{"compound": "HgGaI4", "space_group": "P-1", "method": "optB86b-vdW", "volumetric mass density [g/cc]": 5.65, "formation energy ΔEcp relative to the most competing phases [meV per atom]": -12}
{"compound": "zirconium nitride Zr3N4", "space_group": "C2/m", "method": "PBE", "net magnetization [μB per atom]": 0.0}
{"compound": "rhombohedral Fe17Gd2", "expt.": "saturation moment per atom = 1.21 μB (Th2Zn17 type, 4.2 K)", "method": "r2SCAN", "net magnetization [μB per atom]": 1.5}
{"compound": "radium lead fluoride RaPbF6", "space_group": "R-3m", "method": "r2SCAN", "volumetric mass density [g/cc]": 6.81, "formation energy ΔEcp relative to the most competing phases [meV per atom]": 9, "cohesive energy [eV/atom]": 4.13}
{"compound": "sodium silver iodide NaAgI2", "space_group": "I-42d", "method": "r2SCAN+rVV10", "net magnetization [μB per atom]": 0.0}
{"compound": "barium gold hydride BaAu2H8", "space_group": "I4/mmm", "method": "r2SCAN", "volumetric mass density [g/cc]": 5.41, "cohesive energy [eV/atom]": 2.57}
{"compound": "Sr2PbCu2O5", "space_group": "Cm", "method": "r2SCAN", "largest site-resolved magnetic moment [μ_B]": 0.47, "μ0M [T]": 0.00, "energy of the lowest non-ferromagnetic order relative to the ferromagnetic state [meV per magnetic atom]": -71}
{"compound": "rubidium palladium chromium fluoride RbPdCrF6", "space_group": "F-43m", "method": "PBE", "largest site-resolved magnetic moment [μ_B]": 2.37, "μ0M [T]": 0.39, "magnitude of the spin polarisation of the Fermi-level density of states [%]": 35, "energy of the lowest non-ferromagnetic order relative to the ferromagnetic state [meV per magnetic atom]": 21}
{"compound": "Y-Mg-Ni-Ga compound YMgNi2Ga2", "space_group": "P6/mmm", "method": "r2SCAN", "volumetric mass density [g/cc]": 6.23, "formation energy ΔEcp relative to the most competing phases [meV per atom]": 61, "cohesive energy [eV/atom]": 3.95, "total density of states (TDOS) at EF [per eV per atom]": 0.59}
{"compound": "B2C2Sr", "space_group": "I4/mcm", "system": "no spin", "method": "r2SCAN", "calculated Eg^dir [eV]": 0.46}
{"compound": "NiPS", "space_group": "P2/c", "method": "r2SCAN", "E_form [eV/atom]": -0.4}
{"compound": "Lu-Au compound LuAu", "space_group": "Cmcm", "method": "r2SCAN", "volumetric mass density [g/cc]": 13.90, "cohesive energy [eV/atom]": 4.81, "total density of states (TDOS) at EF [per eV per atom]": 0.68}
{"compound": "La-Zn-Al compound La2Zn9Al8", "space_group": "R-3m", "method": "r2SCAN", "mean atomic volume [Å3/atom]": 17}
{"compound": "KN3Si2", "space_group": "Imm2", "method": "r2SCAN+rVV10", "E_form [eV/atom]": -1.1}
{"compound": "F2Ni5O10V2", "space_group": "C2", "method": "r2SCAN+rVV10", "E_form [eV/atom]": -1.8}
{"compound": "NbMo3Be3", "space_group": "P-6m2", "method": "r2SCAN+rVV10", "volumetric mass density [g/cc]": 7.46, "formation energy ΔEcp relative to the most competing phases [meV per atom]": 225, "cohesive energy [eV/atom]": 5.24, "total density of states (TDOS) at EF [per eV per atom]": 0.65}